Computed values

* Cu2Nb3(110) surface (space group I4/mmm), 9.2 Å thick layer: r²SCAN DOS within ~0.2 eV of EF 0.747 states/eV per atom
* Cu2Al, (10-10) film, about 11 Å thick ({211} on the underlying cubic axes), with Ag for the outermost Al: GGA-PBEsol DOS within ~0.2 eV of EF 0.281 states/eV per atom